With r2SCAN meta-GGA, we obtain for orthorhombic LaScO2Te [Cmcm] a V_zz(La) of 6.84 ×10²¹ V/m², an EFG asymmetry parameter η at the La site of 0.29, a La NQCC (absolute value) of 34.1 MHz, a highest pure quadrupole resonance frequency of lanthanum of 7.24 MHz, a V_zz(Sc) of 7.26 ×10²¹ V/m² and an EFG asymmetry parameter η at the Sc site of 0.15.
Calculations on Ca6Ag5In [Cmmm] with r2SCAN meta-GGA yield an average Bader charge of Ca of 1.33 e, an average Bader charge of Ag of -1.31 e and an average Bader charge of In of -1.44 e.
With r2SCAN meta-GGA, we obtain for monoclinic Mg2InSi [P2_1/m] a reflection dip wavelength λ_dip of 690 nm and a reflectivity at the dip wavelength of 58 %.
Calculations on monoclinic Bi2FeTiO6 [C2/c] with r²SCAN+U yield a hull distance of 45 meV per atom, a theoretical density of 8.11 g/cc and a spin-orbit-corrected formation energy per atom of -1.874 eV atom⁻¹.